{"formula": "FrHO", "sg": "Cmc21", "xc": "MS1", "calculated widest gap near the Fermi level [eV]": 3.798, "calculated gap between filled and empty levels [eV]": 3.798}
{"formula": "CaSb2O4", "sg": "C2/m", "case": "neutral interstitial Li atom, 28-atom host supercell", "xc": "r²SCAN", "net spin moment of the cell [μB]": 1, "largest spin moment on one atom [μB]": 0.069}
{"formula": "CoPSe (001)", "sg": "P213", "case": "11.0 Å thick film", "xc": "HSE", "ionization potential [eV]": 5.60}
{"formula": "Zr2HfS6", "case": "Bi-for-Hf substitution in a sheet, site fraction 1/4", "xc": "LDA", "work function [eV]": 6.83}
{"formula": "AgTi2", "sg": "I4/mmm", "case": "Y-for-Ag substitution, site fraction 1/9", "xc": "GGA-PBEsol", "substitution energy [eV]": 1.26}
{"formula": "FeLa2LiO6", "sg": "R-3", "case": "Ge-for-Fe substitution, site fraction 1/4", "xc": "PBEsol+DMFT", "remark": "not the ground state", "largest lasting moment of a d shell in the paramagnet [μB]": 2.783, "largest instantaneous moment of a d shell [μB]": 3.064}
{"formula": "ordered In0.25Ga0.25Al0.5N", "sg": "C2/m", "case": "neutral Ga-on-In antisite defect, 32 atoms per supercell, pure elements as reference", "xc": "LDA", "remark": "doubtful: it includes the strain energy of another functional's geometry", "formation energy [eV]": -0.93}
{"formula": "wurtzite-stannite ZnCu2GeS4", "sg": "Pmn21", "case": "I-for-S substitution (site 1 of 3), site fraction 1/16", "xc": "MACE-MPA-0 (machine-learned potential)", "substitution energy [eV]": 1.12}
{"formula": "MnGa3", "sg": "P42/mnm", "xc": "GGA-PBEsol", "formation energy [eV/atom]": -0.19}
{"formula": "AuRu2Sc3", "sg": "P4/mmm", "xc": "HISS", "calculated band gap [eV]": 0.00}
{"formula": "Cr3C2", "sg": "Cmcm", "xc": "GGA-PBEsol", "formation energy [eV/atom]": -0.17, "measured": "Cr3C2 (orthorhombic, Pnma): formation enthalpy -87.8 kJ/mol, or -0.182 eV/atom (298 K)"}
{"formula": "α-LaB3O6", "case": "H-for-O substitution (site 1 of 3), site fraction 1/36", "xc": "SevenNet-0 (machine-learned potential)", "substitution energy [eV]": 4.26}
{"formula": "WMn3O6", "sg": "R3", "case": "neutral vacancy on the O sublattice (site 2 of 2), 40-atom host supercell", "xc": "GGA-PBEsol", "net spin moment of the cell [μB]": 20, "largest spin moment on one atom [μB]": 4.012}
{"formula": "Sn3In8 (110)", "sg": "C2/m", "case": "4.3 Å thick film", "xc": "GGA-PBEsol", "work function [eV]": 4.11}
{"formula": "Ca2Pd3Sb2", "sg": "C2/m", "case": "(100) surface, 14.9 Å film", "xc": "optB88-vdW", "density of states within about 0.2 eV of the Fermi level [states/eV per atom]": 0.476}
{"formula": "Fe4YSi2 (100)", "sg": "P42/mnm", "case": "10.5 Å thick film", "xc": "HISS", "magnetic moment [μB/atom]": 1.43}
{"formula": "GeO2", "sg": "Ibam", "xc": "HSE", "calculated band gap [eV]": 5.24, "measured": "GeO2 (amorphous): optical gap 5.6 eV (absorption edge, fused glass)"}
{"formula": "Ti5Ge", "sg": "C2/m", "case": "Sc-for-Ti substitution (site 1 of 3), site fraction 1/30", "xc": "r²SCAN", "lattice constant a [Å]": 3.965, "lattice constant b [Å]": 13.04, "lattice constant c [Å]": 3.857, "mean distance from the doped site to its 12 nearest neighbours [Å]": 2.915, "change in volume per atom [%]": 1.026}
{"formula": "AuCa5Si2", "sg": "Fmmm", "case": "Na-for-Ca substitution (site 2 of 3), site fraction 1/20", "xc": "SevenNet-l3i5 (machine-learned potential)", "substitution energy [eV]": 0.73}
{"formula": "Ag2Au5 (001)", "sg": "C2/c", "case": "14.9 Å thick film", "xc": "GGA-PBEsol", "calculated band gap [eV]": 0.00}
{"formula": "Rh2AgSc3Ge3", "sg": "Amm2", "xc": "HSE", "density of states within about 0.4 eV of the Fermi level [states/eV per atom]": 0.362}
{"formula": "LaScZrPt2", "sg": "F222", "xc": "r²SCAN", "bulk modulus [GPa]": 110}
{"formula": "Sn3ZrS4Se4", "sg": "C2/m", "case": "As-for-S substitution (next to 3 Sn), site fraction 1/8", "xc": "GGA-PBEsol", "density of states within about 0.4 eV of the Fermi level [states/eV per atom]": 0.280}
{"formula": "In3Te4", "sg": "R-3m", "case": "Al-for-In substitution (site 1 of 2), site fraction 1/12", "xc": "r²SCAN+D3(BJ)", "remark": "doubtful", "density of states within about 0.4 eV of the Fermi level [states/eV per atom]": 0.226}
{"formula": "Cu5Pd5B2", "sg": "F-43m", "case": "Ga-for-B substitution, site fraction 1/4", "xc": "LDA", "density of states within about 0.4 eV of the Fermi level [states/eV per atom]": 0.318}
{"formula": "Zn4Pd4Ba3 (100)", "sg": "I-43m", "case": "7.9 Å thick film", "xc": "LDA", "remark": "doubtful: it includes the strain energy of another functional's geometry", "surface energy [J/m2]": 0.96}
{"formula": "Sb2STe2", "sg": "Pm", "case": "2D form, 2-layer slab", "xc": "r²SCAN+D3(BJ)", "remark": "doubtful", "hole mass (harmonic mean over directions) [m_e]": 1.160}
{"formula": "ordered WSe1.5Te0.5", "sg": "P-6m2", "case": "neutral native Se interstitial, 48-atom host supercell", "xc": "RS-DDH", "calculated widest gap near the Fermi level [eV]": 0.940, "calculated gap between filled and empty levels [eV]": 0.940}
{"formula": "ordered In0.75Ga0.25Bi", "sg": "P-43m", "xc": "GGA-PBEsol", "density of states within about 0.4 eV of the Fermi level [states/eV per atom]": 0.511}
{"formula": "ordered In0.5GaAl0.5NP", "sg": "P1", "xc": "r²SCAN", "formation energy [eV/atom]": -0.36}
{"formula": "C15 Cr2Nb", "case": "In-for-Cr substitution, site fraction 1/16", "xc": "HISS", "density of states within about 0.4 eV of the Fermi level [states/eV per atom]": 0.482}
{"formula": "Al2PdPtLa (100)", "sg": "P4/nmm", "case": "8.7 Å thick film", "xc": "TM", "density of states within about 0.2 eV of the Fermi level [states/eV per atom]": 0.722}